Simulation summary

r2SCAN+rVV10 with HSE06 band edges gives Pm-3m YZn(110) on Pnma BaCu2S2(001) (remark: this method failed a lab check: a barrier's change between two metals on one substrate) an electron Schottky barrier of 0.92 eV and a hole Schottky barrier of 1.11 eV.